DFT results

At the transition-state theory on r2SCAN+rVV10 level, the reaction OH* + benzotriazole → C6H4N3* + H2O on amorphous Al2O3 with 7.2 OH per nm² (1.11 nm² cell, gas at 10 Pa) (remark: this method missed its lab check on sticking probabilities; a higher saddle may lie on the way; includes a surface proton's move; one patch of a glass that a learned potential made; other bonds change too; the slab has a lower form) shows a log10 of the net rate per site in s⁻¹, ignoring competing reactions (150 °C) of 2.0, a log10 of the net rate per site in s⁻¹, ignoring competing reactions (250 °C) of 4.1, a log10 of the net rate per site in s⁻¹, ignoring competing reactions (350 °C) of 4.0 and a log10 of the net rate per site in s⁻¹, ignoring competing reactions (450 °C) of 3.8.
According to transition-state theory on rev-vdW-DF2//r2SCAN+rVV10, the reaction O-[C3H9Si]* + AlEt3 → O-AlEt2* + [C3H9Si]Et (AlEt3 = triethylaluminium) at a full inhibitor layer of (dimethylamino)trimethylsilane (bound by SiMe3(NMe2) + H* → SiC3H9* + C2H7N; 0.7 per nm²) on methylated a-SiO2 representing SiOCH, with surface densities of 2.8 nm⁻² for Si-CH3 and 1.4 nm⁻² for OH (1.45 nm² cell, gas at 10 Pa) (remark: not checked against measurements; one patch of a glass that a learned potential made; the slab may have a lower form; with estimated vibrations) has a log10 of the net rate per site in s⁻¹, ignoring competing reactions (150 °C) of -16.3, a log10 of the net rate per site in s⁻¹, ignoring competing reactions (250 °C) of -14.0 and a log10 of the net rate per site in s⁻¹, ignoring competing reactions (350 °C) of -12.5.
At the transition-state theory on HSE06-D3(BJ)//r2SCAN+rVV10 level, the reaction [C2F3O2]* + Mo(CO)6 → [C2F3O2]Mo(CO)5* + CO at a full inhibitor layer of CF3COOH (bound by CF3COOH + NH2* → C2O2F3* + NH3; 3.4 per nm²) on amorphous Si3N4 with 4.3 NH2 and 4.3 NH per nm² (1.16 nm² cell, gas at 10 Pa) (remark: not checked against measurements; its edge-sharing tetrahedra may be unusually reactive; one patch of a glass that a learned potential made; the slab has a lower form; with estimated vibrations) shows a log10 of the net rate per site in s⁻¹, ignoring competing reactions (150 °C) of -11.8, a log10 of the net rate per site in s⁻¹, ignoring competing reactions (250 °C) of -9.6 and a log10 of the net rate per site in s⁻¹, ignoring competing reactions (350 °C) of -8.0.
At the transition-state theory on rev-vdW-DF2//r2SCAN+rVV10 level, the reaction Ru(EtCp)(dmpd) → C14H19Ru* + H* (by C-H scission; Ru(EtCp)(dmpd) = (2,4-dimethylpentadienyl)(ethylcyclopentadienyl)ruthenium) at a full inhibitor layer of 3-hexyne (bound by hexyne → C6H9* + ½ H2; 3.2 per nm²) on Ru(0001) (clean surface) (1.57 nm² cell, gas at 10 Pa) (remark: not checked against measurements; a product has no bond to the surface, and might desorb; assumes that the H is carried off; with estimated vibrations) shows a log10 of the net rate per site in s⁻¹, ignoring competing reactions (150 °C) of -20.6, a log10 of the net rate per site in s⁻¹, ignoring competing reactions (250 °C) of -16.9 and a log10 of the net rate per site in s⁻¹, ignoring competing reactions (350 °C) of -14.3.
According to transition-state theory on r2SCAN+rVV10, the reaction HfCl4 → HfCl3* + Cl* at a full inhibitor layer of butylamine (bound by BuNH2 → C4H10N* + ½ H2; 6.1 per nm²), less one molecule per cell, on W(110) (clean surface) (1.48 nm² cell, gas at 10 Pa) (remark: not checked against measurements; from a constrained structure, not a true saddle; the inhibitors move aside, over an unknown barrier; the product can fall back, so it assumes a further step that takes 1 s; the top may be a constrained point on the way into the layer; with estimated vibrations) has a log10 of the net rate per site in s⁻¹, ignoring competing reactions (150 °C) of -20.7, a log10 of the net rate per site in s⁻¹, ignoring competing reactions (250 °C) of -16.9 and a log10 of the net rate per site in s⁻¹, ignoring competing reactions (350 °C) of -15.2.